DFT results

- amorphous phase of In-Ga-Zn-O with 4:1:1 cation stoichiometry, H on metal at an O vacancy holding two H (charge +2): LAK on r2SCAN geometries (remark: such values missed their lab check, which had only other elements; a learned potential made the glass; some sites include a lasting rearrangement of the glass) ²H C_Q magnitude (mean of 4 sites) 0.033 MHz, smallest absolute ²H quadrupole coupling constant C_Q among 4 sites 0.018 MHz, ²H C_Q magnitude (max. of 4 sites) 0.052 MHz, site-to-site variation in the absolute ²H quadrupole coupling constant C_Q (1σ, 4 sites) 0.015 MHz
- amorphous GaZnO_x (Ga/Zn = 1/2), H on metal at an O vacancy holding two H (charge 0): HSE06 on r2SCAN geometries (remark: such values missed their lab check, which had only other elements; a learned potential made the glass; some sites include a lasting rearrangement of the glass) ²H C_Q magnitude (mean of 4 sites) 0.065 MHz, smallest absolute ²H quadrupole coupling constant C_Q among 4 sites 0.044 MHz, ²H C_Q magnitude (max. of 4 sites) 0.103 MHz, site-to-site variation in the absolute ²H quadrupole coupling constant C_Q (1σ, 4 sites) 0.026 MHz
- InGaZnO₄ (amorphous), H on metal at an O vacancy holding one H (charge -1; with two electrons trapped on metals): HSE06 on r2SCAN geometries (remark: such values missed their lab check, which had only other elements; a learned potential made the glass; some sites may ionize in a larger cell; some sites aren't minima in HSE06; some sites include a lasting rearrangement of the glass; most sites are probably less stable than at charge +1) ²H C_Q magnitude (mean of 47 sites) 0.067 MHz, smallest absolute ²H quadrupole coupling constant C_Q among 47 sites 0.029 MHz, ²H C_Q magnitude (max. of 47 sites) 0.105 MHz, site-to-site variation in the absolute ²H quadrupole coupling constant C_Q (1σ, 47 sites) 0.015 MHz, size of the quadrupole coupling C_Q of ²H (mean over the 5 sites where it's bonded to 1 Ga) 0.077 MHz, size of the quadrupole coupling C_Q of ²H (mean over the 10 sites where it's bonded to 1 Ga and 1 Zn) 0.073 MHz
- amorphous InZnO_x (In/Zn = 1/3), hydroxyl's H at an O vacancy holding two H (charge +2): DFT (r2SCAN) (remark: such values missed their lab check, which had only other elements; a learned potential made the glass) ²H C_Q magnitude (mean of 4 sites) 0.233 MHz, smallest absolute ²H quadrupole coupling constant C_Q among 4 sites 0.171 MHz, ²H C_Q magnitude (max. of 4 sites) 0.276 MHz, site-to-site variation in the absolute ²H quadrupole coupling constant C_Q (1σ, 4 sites) 0.048 MHz
- amorphous phase of In-Ga-Zn-O with 2:2:1 cation stoichiometry, hydroxyl's H at interstitial H (charge +1): LAK on r2SCAN geometries (remark: such values missed their lab check, which had only other elements; a learned potential made the glass; some sites include a lasting rearrangement of the glass) ²H C_Q magnitude (mean of 32 sites) 0.231 MHz, smallest absolute ²H quadrupole coupling constant C_Q among 32 sites 0.120 MHz, ²H C_Q magnitude (max. of 32 sites) 0.299 MHz, site-to-site variation in the absolute ²H quadrupole coupling constant C_Q (1σ, 32 sites) 0.044 MHz, size of the quadrupole coupling C_Q of ²H (mean over the 3 sites where its O is bonded to 2 Ga) 0.204 MHz, average absolute value of C_Q(²H) across the 3 O–H sites whose O has 1 Ga and 1 Zn bonded neighbors 0.258 MHz
- amorphous InZnO_x (In/Zn = 5/1), H on metal at an O vacancy holding one H (charge +1): LAK on r2SCAN geometries (remark: such values missed their lab check, which had only other elements; a learned potential made the glass) ²H C_Q magnitude (mean of 6 sites) 0.053 MHz, smallest absolute ²H quadrupole coupling constant C_Q among 6 sites 0.041 MHz, ²H C_Q magnitude (max. of 6 sites) 0.081 MHz, site-to-site variation in the absolute ²H quadrupole coupling constant C_Q (1σ, 6 sites) 0.014 MHz
- amorphous Ga-Zn oxide (Ga:Zn = 1:1), H on metal at an O vacancy holding two H (charge 0): HSE06 on r2SCAN geometries (remark: such values missed their lab check, which had only other elements; a learned potential made the glass) ²H C_Q magnitude (mean of 4 sites) 0.061 MHz, smallest absolute ²H quadrupole coupling constant C_Q among 4 sites 0.044 MHz, ²H C_Q magnitude (max. of 4 sites) 0.085 MHz, site-to-site variation in the absolute ²H quadrupole coupling constant C_Q (1σ, 4 sites) 0.019 MHz
- amorphous phase of In-Ga-Zn-O with 10:1:1 cation stoichiometry, H on metal at an O vacancy holding two H (charge 0): LAK on r2SCAN geometries (remark: such values missed their lab check, which had only other elements; a learned potential made the glass) ²H C_Q magnitude (mean of 8 sites) 0.053 MHz, smallest absolute ²H quadrupole coupling constant C_Q among 8 sites 0.029 MHz, ²H C_Q magnitude (max. of 8 sites) 0.077 MHz, site-to-site variation in the absolute ²H quadrupole coupling constant C_Q (1σ, 8 sites) 0.017 MHz
- amorphous phase of In-Ga-Zn-O with 1:4:1 cation stoichiometry, H on metal at an O vacancy holding one H (charge +1): HSE06 on r2SCAN geometries (remark: such values missed their lab check, which had only other elements; a learned potential made the glass; some sites include a lasting rearrangement of the glass) ²H C_Q magnitude (mean of 6 sites) 0.074 MHz, smallest absolute ²H quadrupole coupling constant C_Q among 6 sites 0.053 MHz, ²H C_Q magnitude (max. of 6 sites) 0.085 MHz, site-to-site variation in the absolute ²H quadrupole coupling constant C_Q (1σ, 6 sites) 0.011 MHz
- amorphous InZnO_x (In/Zn = 2/1), H on metal at an O vacancy holding two H (charge 0): DFT (r2SCAN) (remark: such values missed their lab check, which had only other elements; a learned potential made the glass; some sites aren't minima in HSE06) ²H C_Q magnitude (mean of 4 sites) 0.057 MHz, smallest absolute ²H quadrupole coupling constant C_Q among 4 sites 0.046 MHz, ²H C_Q magnitude (max. of 4 sites) 0.076 MHz, site-to-site variation in the absolute ²H quadrupole coupling constant C_Q (1σ, 4 sites) 0.014 MHz
- amorphous phase of In-Ga-Zn-O with 1:1:2 cation stoichiometry, H on metal at interstitial H (charge -1): HSE06 on r2SCAN geometries (remark: such values missed their lab check, which had only other elements; a learned potential made the glass; some sites include a lasting rearrangement of the glass; most sites probably have a lower form) ²H C_Q magnitude (mean of 21 sites) 0.064 MHz, smallest absolute ²H quadrupole coupling constant C_Q among 21 sites 0.033 MHz, ²H C_Q magnitude (max. of 21 sites) 0.110 MHz, site-to-site variation in the absolute ²H quadrupole coupling constant C_Q (1σ, 21 sites) 0.021 MHz, size of the quadrupole coupling C_Q of ²H (mean over the 4 sites where it's bonded to 1 Ga and 1 Zn) 0.074 MHz, size of the quadrupole coupling C_Q of ²H (mean over the 8 sites where it's bonded to 1 In and 1 Zn) 0.063 MHz
- amorphous InGaO_x (In/Ga = 2/1), hydroxyl's H at interstitial H (charge -1; with two electrons trapped on metals): DFT (r2SCAN) (remark: such values missed their lab check, which had only other elements; a learned potential made the glass; some sites may ionize in a larger cell; some sites aren't minima in HSE06; some sites include a lasting rearrangement of the glass; most sites are probably less stable than at charge +1) ²H C_Q magnitude (mean of 8 sites) 0.215 MHz, smallest absolute ²H quadrupole coupling constant C_Q among 8 sites 0.156 MHz, ²H C_Q magnitude (max. of 8 sites) 0.296 MHz, site-to-site variation in the absolute ²H quadrupole coupling constant C_Q (1σ, 8 sites) 0.055 MHz